With r²SCAN+rVV10, we obtain for the (310) surface plane of Fr1 O3 Pa1 (space group Pm-3m) a specific surface energy of 0.87 J m⁻².
With r2SCAN meta-GGA, we obtain for the (100) surface plane of Mn1 Ni1 (space group P21/m) a specific surface energy of 1.95 J m⁻².